Calculated properties

We ran PBEsol+DMFT on a Mn-for-Cu substitution (Mn_Cu) in delafossite copper(I) gallium oxide (doped with 7.69% manganese) and found that its long-time d-shell moment in the paramagnet (maximum over sites) is 4.422 μB and its largest instantaneous d-shell magnetic moment is 4.487 μB.
When a Sb-for-Te substitution (Sb_Te) in VTeSe4 (C2/m, #12) (1 out of 6) is calculated with PBEsol+DMFT, the long-time d-shell moment in the paramagnet (maximum over sites) is 1.489 μB and the largest instantaneous d-shell magnetic moment is 2.207 μB.
When the (10-10) surface of Fe2Co2PtNi (P-3m1, #164) (3.5 Å thin film) is calculated with PBEsol+DMFT, the long-time d-shell moment in the paramagnet (maximum over sites) is 2.807 μB and the largest instantaneous d-shell magnetic moment is 2.942 μB.
We ran PBEsol+DMFT on CaNi4O8 (R-3m) and found that its long-time d-shell moment in the paramagnet (maximum over sites) is 1.770 μB and its largest instantaneous d-shell magnetic moment is 1.838 μB.
We ran PBEsol+DMFT on TaNbIrAl3 (P63mc) and found that its long-time d-shell moment in the paramagnet (maximum over sites) is 0.086 μB, its largest instantaneous d-shell magnetic moment is 1.740 μB and its quasiparticle mass renormalization is 1.038.
When a neutral W-on-Mo antisite in W7Mo (Im-3m) (32-atom cell) is calculated with PBEsol+DMFT, the long-time d-shell moment in the paramagnet (maximum over sites) is 0.092 μB and the largest instantaneous d-shell magnetic moment is 1.714 μB.
We ran PBEsol+DMFT on a Zr-for-In substitution (Zr_In) in Ni3Sn-type Ti3In (doped with 25% zirconium) and found that its long-time d-shell moment in the paramagnet (maximum over sites) is 0.220 μB and its largest instantaneous d-shell magnetic moment is 1.691 μB.
When a Be-for-Ni substitution (Be_Ni) in dinickel orthosilicate spinel (doped with 12.5% beryllium) is calculated with PBEsol+DMFT, the long-time d-shell moment in the paramagnet (maximum over sites) is 1.881 μB and the largest instantaneous d-shell magnetic moment is 1.913 μB.
When CrRu2Co (P4/mmm, #123) is calculated with PBEsol+DMFT, the long-time d-shell moment in the paramagnet (maximum over sites) is 0.606 μB and the largest instantaneous d-shell magnetic moment is 2.190 μB.
We ran PBEsol+DMFT on Fe3Co4Si (I4/mmm) and found that its long-time d-shell moment in the paramagnet (maximum over sites) is 2.494 μB and its largest instantaneous d-shell magnetic moment is 2.728 μB.
When the (010) surface of La2ZnRhO6 (P21/c) (5.7 Å film) is calculated with PBEsol+DMFT, the long-time d-shell moment in the paramagnet (maximum over sites) is 0.732 μB and the largest instantaneous d-shell magnetic moment is 1.393 μB.
When neutral Ir on the Fe site (Ir_Fe) in V6FeIr (Pm-3, #200) (simulation box of 32 atoms) is calculated with PBEsol+DMFT, the long-time d-shell moment in the paramagnet (maximum over sites) is 0.207 μB and the largest instantaneous d-shell magnetic moment is 1.853 μB.
When Ir substituting for Fe in L10 NiFe (P4/mmm) (1 in 16) is calculated with PBEsol+DMFT, the long-time d-shell moment in the paramagnet (maximum over sites) is 2.233 μB and the largest instantaneous d-shell magnetic moment is 2.576 μB.
We ran PBEsol+DMFT on Hf substituting for Y in Y2CoS2Te2O14 (P-1) (1 in 4) and found that its long-time d-shell moment in the paramagnet (maximum over sites) is 2.869 μB and its largest instantaneous d-shell magnetic moment is 2.895 μB.
When a Mn-for-Fe substitution (Mn_Fe) (site 2 of 3) in Li4NbFe3O12 (P2, #3) (1 out of 6) is calculated with PBEsol+DMFT (remark: not the ground state), the long-time d-shell moment in the paramagnet (maximum over sites) is 2.840 μB and the largest instantaneous d-shell magnetic moment is 3.106 μB.
When the (001) surface of Mg2CuAs2O8 (P-1, #2) (12.4 Å thin film) is calculated with PBEsol+DMFT, the long-time d-shell moment in the paramagnet (maximum over sites) is 0.863 μB and the largest instantaneous d-shell magnetic moment is 0.940 μB.
When Mn2Ga2Si (P-3m1, #164) is calculated with PBEsol+DMFT, the long-time d-shell moment in the paramagnet (maximum over sites) is 1.703 μB, the largest instantaneous d-shell magnetic moment is 2.493 μB and the quasiparticle mass renormalization is 3.763.
When a Cu-for-Bi substitution (Cu_Bi) (site 2 of 2) in rhombohedral barium bismuth oxide (R-3, #148) (1 out of 6) is calculated with PBEsol+DMFT, the long-time d-shell moment in the paramagnet (maximum over sites) is 0.662 μB and the largest instantaneous d-shell magnetic moment is 0.956 μB.
We ran PBEsol+DMFT on the (100) surface of Ag2CuInSe4 (I-42m, #121) (3.6 Å thin film) and found that its long-time d-shell moment in the paramagnet (maximum over sites) is 0.019 μB and its largest instantaneous d-shell magnetic moment is 0.507 μB.
When the (001) surface of RuPt2 (I4/mmm) (5.8 Å film) is calculated with PBEsol+DMFT, the long-time d-shell moment in the paramagnet (maximum over sites) is 0.368 μB, the largest instantaneous d-shell magnetic moment is 1.627 μB and the quasiparticle mass renormalization is 1.196.
When a sheet of CrAlSe3 (P21/m) (2 layers) is calculated with PBEsol+DMFT, the long-time d-shell moment in the paramagnet (maximum over sites) is 3.250 μB and the largest instantaneous d-shell magnetic moment is 3.444 μB.
We ran PBEsol+DMFT on FeCo2NiPd (P-1) and found that its long-time d-shell moment in the paramagnet (maximum over sites) is 2.162 μB and its largest instantaneous d-shell magnetic moment is 2.556 μB.
When a neutral vacant Ru site (Vac_Ru) in Ba3LaRu2O9 (P6_3/mmc, #194) (simulation box of 30 atoms) is calculated with PBEsol+DMFT, the long-time d-shell moment in the paramagnet (maximum over sites) is 1.639 μB and the largest instantaneous d-shell magnetic moment is 2.178 μB.
We ran PBEsol+DMFT on the (111) surface of RuIr3 (Pm-3m, #221) (4.4 Å thin film) and found that its long-time d-shell moment in the paramagnet (maximum over sites) is 0.266 μB, its largest instantaneous d-shell magnetic moment is 1.630 μB and its quasiparticle mass renormalization is 1.092.